Simulation summary

Cl1 F6 K1 [#166], (11-20)-plane biaxial strain: +0.8% by r2SCAN meta-GGA → cell volume per atom 15.0 Å³ per atom
Al1 Ge1 Hf1 [#63], (001)-plane biaxial strain: +1.5% by DFT-LDA → cell volume per atom 17.4 Å³ per atom
Co1 Pd7 [#225] by PBEsol+DMFT → max. long-lived d moment (PM state) 1.936 Bohr magnetons, largest equal-time local magnetic moment of any d shell 2.005 Bohr magnetons
Hf1 Ni2 Si2 [#139], uniaxial strain ∥ [100]: -1.5% by r2SCAN meta-GGA → cell volume per atom 13.2 Å³ per atom